DFT results

HSE06 gives BaSr$_2$Y$_2$Cu$_2$PtO$_{10}$ (Cm, #8) a mean free path above which phonons carry half of the heat at room temperature (Boltzmann transport, HSE06) of 8.8 nm and a relative contribution of four-phonon processes to the scattering of heat-carrying modes at room temperature, from the Boltzmann transport equation with HSE06 of 12.5 %.
HSE06 gives Sr$_2$Fe$_3$O$_8$ (P-1, #2) a mean free path above which phonons carry half of the heat at room temperature (Boltzmann transport, HSE06) of 17.2 nm, a relative contribution of four-phonon processes to the scattering of heat-carrying modes at room temperature, from the Boltzmann transport equation with HSE06 of 11.0 % and a HSE06 isotope effect P = κ$_{pure}$/κ$_{nat}$ − 1 on the lattice thermal conductivity at room temperature of 0.16 %.